Pb2TiNbO6 (space group P4/mmm) | revTPSS | average DOS within approximately ±0.2 eV of the Fermi level: 0.239 states/eV per atom
Hf2TiCN2 (space group I4mm) | PW91 | average DOS within approximately ±0.2 eV of the Fermi level: 0.316 states/eV per atom
PbHgSeTe (space group P4/mmm), pressurized to 2 GPa | PBE | average DOS within approximately ±0.2 eV of the Fermi level: 0.247 states/eV per atom | average band velocity magnitude at E_F: 7.107 10⁵ m/s
NiAg2In (space group P3m1), at 2 GPa | RPBE | average DOS within approximately ±0.2 eV of the Fermi level: 0.582 states/eV per atom | average band velocity magnitude at E_F: 5.236 10⁵ m/s
Co3PdGeSi3 (space group R3), uniaxial [0001] strain of -3.6% | r2SCAN | average DOS within approximately ±0.2 eV of the Fermi level: 0.411 states/eV per atom
dyscrasite (Ag3Sb) (space group Pmm2), applied [001]–[010] shear of +4.5% | LDA | average DOS within approximately ±0.2 eV of the Fermi level: 0.290 states/eV per atom | average band velocity magnitude at E_F: 9.430 10⁵ m/s | strain energy per atom: 3.740 meV atom⁻¹ | shear stress σ_s: 1.420 GPa
Na2ReMoO6 (space group R-3), applied [1-100]–[0001] shear of +3.6% | RPBE | average DOS within approximately ±0.2 eV of the Fermi level: 0.282 states/eV per atom
LiPdSn2 (space group Fm-3m), with the lattice vectors of LiPdGa2 | WC | average DOS within approximately ±0.2 eV of the Fermi level: 0.341 states/eV per atom | average band velocity magnitude at E_F: 8.283 10⁵ m/s
AgIn2 (space group R3m), +1.5% uniaxial strain along [11-20], other dimensions held | PBE | average DOS within approximately ±0.2 eV of the Fermi level: 0.428 states/eV per atom | uniaxial tensile stress (negative in compression): 0.666 GPa
Fe2Co2PdNi (space group P4/mmm) | PBEsol | average DOS within approximately ±0.2 eV of the Fermi level: 0.920 states/eV per atom | DOS spin polarization near E_F: -67.60 % | maximum site-projected spin moment: 2.758 μ_B
TiMoN2 (space group P-3m1) | PW91 (remark: doubtful) | average DOS within approximately ±0.2 eV of the Fermi level: 0.278 states/eV per atom
TaNbRu6 (space group P4/mmm), uniaxial [100] strain of -0.75% | PBEsol | average DOS within approximately ±0.2 eV of the Fermi level: 1.133 states/eV per atom | uniaxial tensile stress (negative in compression): -1.716 GPa
FePtB2 (space group I-4m2) | revPBE | average DOS within approximately ±0.2 eV of the Fermi level: 0.580 states/eV per atom | DOS spin polarization near E_F: -71.16 % | maximum site-projected spin moment: 0.856 μ_B
Ti2Nb3CN4 (space group Immm), (010) biaxial strain, ε = +2.4% | optB88-vdW | average DOS within approximately ±0.2 eV of the Fermi level: 0.426 states/eV per atom
NiCuAl3 (space group I4mm) | LDA | average DOS within approximately ±0.2 eV of the Fermi level: 0.406 states/eV per atom
PtNi5 (space group P2/m) | r2SCAN | average DOS within approximately ±0.2 eV of the Fermi level: 1.161 states/eV per atom | DOS spin polarization near E_F: -71.89 % | maximum site-projected spin moment: 0.828 μ_B